r2SCAN meta-GGA predicts that KGaH2 [Pnma] has an average QTAIM atomic volume of K of 22.1 Å³, an average QTAIM atomic volume of Ga of 21.2 Å³ and an average QTAIM atomic volume of H of 13.9 Å³.
r2SCAN+rVV10 gives monoclinic BiPaS4 [#12] an average QTAIM atomic volume of Bi of 22.3 Å³, an average QTAIM atomic volume of Pa of 19.0 Å³ and an average QTAIM atomic volume of S of 30.5 Å³.
r2SCAN+rVV10 gives C4H8N2O2 [Pbca] an average QTAIM atomic volume of C of 6.9 Å³, an average QTAIM atomic volume of H of 5.1 Å³, an average QTAIM atomic volume of O of 17.4 Å³ and an average QTAIM atomic volume of N of 13.2 Å³.
r2SCAN+rVV10 predicts that monoclinic NiRh3Se8 [#12] has an average QTAIM atomic volume of Ni of 10.6 Å³, an average QTAIM atomic volume of Rh of 15.3 Å³ and an average QTAIM atomic volume of Se of 21.5 Å³.
r2SCAN meta-GGA gives tetragonal Pt2AuGa2 [#127] an average QTAIM atomic volume of Pt of 18.7 Å³, an average QTAIM atomic volume of Au of 19.1 Å³ and an average QTAIM atomic volume of Ga of 11.0 Å³.
r2SCAN meta-GGA predicts that orthorhombic Rh2Cu3Zn3 [#47] has an average QTAIM atomic volume of Rh of 16.4 Å³, an average QTAIM atomic volume of Cu of 11.7 Å³ and an average QTAIM atomic volume of Zn of 11.2 Å³.
r2SCAN meta-GGA predicts that orthorhombic Zr8FeIr3 [#21] has an average QTAIM atomic volume of Zr of 17.6 Å³, an average QTAIM atomic volume of Fe of 20.3 Å³ and an average QTAIM atomic volume of Ir of 26.7 Å³.
r2SCAN+rVV10 predicts that C8H5FeNO2S [P-1] has an average QTAIM atomic volume of N of 21.3 Å³, an average QTAIM atomic volume of H of 6.2 Å³, an average QTAIM atomic volume of Fe of 9.1 Å³, an average QTAIM atomic volume of C of 10.1 Å³, an average QTAIM atomic volume of O of 19.9 Å³ and an average QTAIM atomic volume of S of 27.0 Å³.
r2SCAN+rVV10 gives InP [P42/mnm] an average QTAIM atomic volume of In of 22.2 Å³ and an average QTAIM atomic volume of P of 31.4 Å³.
r2SCAN meta-GGA predicts that tetragonal Sr2Pd3AgIn4 [#115] has an average QTAIM atomic volume of Sr of 20.3 Å³, an average QTAIM atomic volume of Pd of 26.5 Å³, an average QTAIM atomic volume of Ag of 24.3 Å³ and an average QTAIM atomic volume of In of 23.8 Å³.
r2SCAN+rVV10 predicts that monoclinic bismuth disulfide (BiS2) [#4] has an average QTAIM atomic volume of Bi of 22.0 Å³ and an average QTAIM atomic volume of S of 25.0 Å³.
r2SCAN meta-GGA gives orthorhombic FrF3 [#19] an average QTAIM atomic volume of Fr of 40.4 Å³ and an average QTAIM atomic volume of F of 15.9 Å³.